First-principles data

V_Ga close to the interface of Al$_{2}$O$_{3}$ on the Ga-terminated (001) face of GaAs (3.2 Å into the GaAs from interface 1, the upper cation-terminated (001) face of GaAs against Al$_{2}$O$_{3}$, site bonded to 4 As) was studied in HISS (remark: one site in one model; a metastable level in HSE06; not converged with the cell's size; the same calculation in HSE06 missed its lab check), where its (-2/-3) charge transition level above the VBM of GaAs equals 0.96 eV.
Within TASK, an As vacancy near the interface of HfO2 on GaAs(110) (5.0 Å into the GaAs from interface 1, the upper (110) face of GaAs against HfO2, at a site bonded to 4 Ga) (remark: one site in one model; the same calculation in HSE06 missed its lab check) is found to have a (+1/-1) charge transition level above the VBM of GaAs of 0.66 eV.
Within r²SCAN, interstitial H near the interface of pseudomorphic In0.5Ga0.5P on GaAs(001) (4.2 Å into the GaAs from interface 1, bonded to 1 As + 1 Ga at charge +1, bonded to 1 Ga at charge -1) (remark: one site in one model; a metastable level in HSE06; the same calculation in HSE06 missed its lab check) is found to have a (0/-1) charge transition level above the VBM of GaAs of 0.26 eV.